Calculated properties

## δ-MoN (P6₃mc)
DFT (PBE) results
N(E) within ~0.4 eV of E_F: 0.400 states/eV per atom

## Ta6CN5 (P2/m)
DFT (r2SCAN) results
N(E) within ~0.4 eV of E_F: 0.362 states/eV per atom

## spinel Co₂NiS₄
DFT (PBEsol) results
N(E) within ~0.4 eV of E_F: 0.522 states/eV per atom

## monoclinic Pt₄MoNbSi₆ (Pm), -1.5% strain applied along the [010] axis
DFT (PBEsol) results
N(E) within ~0.4 eV of E_F: 0.227 states/eV per atom
E(ε) − E(0): 2.029 meV atom⁻¹
uniaxial normal stress (compression negative): -2.957 GPa

## MnCd2Zn3O6 (P3m1)
DFT (PBE) results
N(E) within ~0.4 eV of E_F: 0.084 states/eV per atom
near-E_F spin polarization: 63.89 %
largest local magnetic moment (spin contribution): 4.287 Bohr magnetons

## monoclinic NbHf₅N₆ (C2/m), (001) in-plane biaxial strain of -0.75%
DFT (PBE) results
N(E) within ~0.4 eV of E_F: 0.301 states/eV per atom
E(ε) − E(0): 2.086 meV atom⁻¹
avg. in-plane stress (+ = tension): -3.781 GPa

## RuIrCo (P3m1), at 3 GPa
DFT (PBEsol) results
N(E) within ~0.4 eV of E_F: 1.192 states/eV per atom
largest local magnetic moment (spin contribution): 1.302 Bohr magnetons

## monoclinic Al₃B₅As₈ (Pm)
DFT-LDA results
N(E) within ~0.4 eV of E_F: 0.185 states/eV per atom

## tetragonal Sn₇Ir₅ (I4mm), +3% strain applied along the [001] axis
revTPSS results
remark: doubtful
N(E) within ~0.4 eV of E_F: 0.361 states/eV per atom

## orthorhombic CoRhRu₂ (Pmm2), (001) in-plane biaxial strain of +3%
DFT (PBEsol) results
N(E) within ~0.4 eV of E_F: 1.252 states/eV per atom
largest local magnetic moment (spin contribution): 1.283 Bohr magnetons
avg. in-plane stress (+ = tension): 15.80 GPa

## hexagonal In₄AuAg₇ (P6̄m2), at a pressure of 8 GPa
DFT (PBE) results
N(E) within ~0.4 eV of E_F: 0.215 states/eV per atom

## cubic perovskite SrCrO3 (Pm-3m)
optB88-vdW results
remark: doubtful
N(E) within ~0.4 eV of E_F: 0.523 states/eV per atom